Relaxed structures from a DFT study of the reaction Si2Cl6* → 2 SiCl3* on Si-terminated NbSi2(10-12) precovered with 13.7 F per nm²

They can include metastable forms and reference structures, such as a clean host or a free molecule. Learned potentials proposed many of the starting structures, and made any amorphous part.

A slab (F21Nb27Si60), relaxed in rev-vdW-DF2 with the first 45 atoms held:
108
Lattice="14.3393 0 0 -4.658 10.7008 0 0 0 27.5" pbc="T T F"
Si 10.837 1.617 6
Si 6.56 2.243 6.037
Si -0.275 5.184 6
Si 9.787 5.81 6.037
Si 2.952 8.751 6
Si -1.325 9.377 6.037
Si 13.782 0.504 6.487
Si 2.67 4.071 6.487
Si 5.897 7.638 6.487
Nb 8.364 0.541 6.881
Si 4.105 1.081 6.863
Nb 11.592 4.108 6.881
Si 7.332 4.648 6.863
Nb 0.479 7.674 6.881
Si 10.559 8.215 6.863
Nb 0.284 2.986 7.313
Nb 3.511 6.553 7.313
Nb 6.738 10.12 7.313
Nb 1.702 0.082 7.744
Nb 4.929 3.648 7.744
Nb 8.156 7.215 7.744
Si 9.119 3.031 7.763
Si -1.993 6.598 7.763
Si 1.234 10.165 7.763
Si 12.238 1.901 8.138
Si 1.126 5.468 8.138
Si 4.353 9.035 8.138
Si 6.803 2.023 8.588
Si 2.526 2.649 8.626
Si 10.03 5.59 8.588
Si 5.753 6.216 8.626
Si -1.082 9.157 8.588
Si 8.981 9.783 8.626
Si 9.748 0.911 9.076
Si -1.364 4.478 9.076
Si 1.863 8.045 9.076
Nb 4.331 0.947 9.47
Si 0.071 1.487 9.451
Nb 7.558 4.514 9.47
Si 3.298 5.054 9.451
Nb 10.785 8.081 9.47
Si 6.525 8.621 9.451
Nb 10.589 3.393 9.901
Nb -0.523 6.96 9.901
Nb 2.704 10.526 9.901
Nb 4.1 7.598 10.25
Nb 11.99 0.507 10.325
Si 5.131 3.385 10.333
Nb 0.918 4.045 10.296
Si 8.29 7.007 10.388
Si -2.812 10.572 10.353
Si 8.233 2.27 10.696
Si 11.46 5.88 10.692
Si 0.337 9.433 10.713
Si 2.829 2.437 11.142
Si 6.003 6.016 11.188
Si 1.756 6.626 11.227
Si 9.292 9.558 11.166
Si 12.868 3.054 11.275
Si 4.942 10.174 11.259
Si 8.977 4.926 11.619
Si -2.15 8.464 11.643
Si 5.711 1.304 11.687
Nb 3.581 4.886 11.995
Si 10.344 1.892 12.062
Si -0.639 5.409 12.122
Si 2.453 9.052 12.141
Nb 0.31 1.35 12.216
Nb 6.68 8.439 12.179
Nb 3.374 0.182 12.405
Nb 6.605 3.779 12.412
Nb 9.823 7.333 12.439
Nb 11.229 4.433 12.8
Si 4.26 7.534 12.789
Nb 0.11 7.988 12.826
Si 7.847 10.658 12.794
Nb 7.973 0.848 12.873
Si 1.211 3.978 12.875
Si -2.176 6.74 13.396
F 4.845 3.911 13.522
Si 8.898 3.214 13.595
Si 2.707 2.255 13.681
Si 2.683 6.139 14.033
F 6.843 5.26 14.176
Si 7.312 6.881 14.189
F 9.955 8.818 14.158
Si 0.527 10.296 14.167
Si -3.899 10.442 14.19
Si -0.849 2.372 14.406
F 12.531 3.79 14.44
F 8.954 6.565 14.376
F -2.304 10.029 14.44
F 4.613 10.583 14.381
F 1.342 7.022 14.498
Si 5.671 9.27 14.513
F 6.592 0.444 14.575
F 9.853 4.202 14.59
F -1.348 7.487 14.661
F 8.554 2.183 14.861
F 12.275 1.476 15.011
F 2.937 2.626 15.231
F 4.65 8.379 15.408
F 3.199 5.702 15.475
F 6.659 9.839 15.633
F 0.306 0.036 15.696
F 0.053 2.768 15.67
F 6.996 7.134 15.74
F 0.151 9.932 15.691
